LiBiBr4, sheet, -0.5% biaxial strain in its plane; GGA-PBE; conduction-band effective mass: 0.43 mₑ